First-principles data

We ran BEEF-vdW on rescaled rev-vdW-DF2 geometries on the Si-terminated IrSi(011) surface covered by a layer of O atoms (axes b < a < c, 10.2 O atoms/nm²) (remark: the same calculation in rev-vdW-DF2 missed its lab check on pure metals; the layer reconstructs the surface, and other reconstructions may be lower) and found that its mean E_ads per O from H₂O(g) with release of H₂(g), negative for exothermic adsorption is -0.54 eV.
When an N vacancy with 2 F atoms added near the interface between Si₃N₄ and the polar faces of GaN (1.4 Å deep in GaN, interface 1, Ga-face (0001) GaN/Si₃N₄) is calculated with r2SCAN (remark: one site in one model; the defect moves or rebonds away from this site; not checked against measurements), the passivation energy gain relative to 2 free F atoms (positive = bound), for charge +1 both with and without the added atoms is 9.24 eV, the binding energy vs. 2 free F atoms (bound if > 0), Fermi energy at the valence-band maximum of GaN is 9.24 eV, the binding energy of 2 F atoms with respect to free atoms, positive for bound, Fermi level at the middle of the GaN band gap is 9.25 eV and the dissociation energy into 2 free F atoms, Fermi level at the CBM of GaN is 9.24 eV.